Bi2MgHgS5 (No. 12) was studied in r²SCAN, where its computed band gap equals 1.5 eV.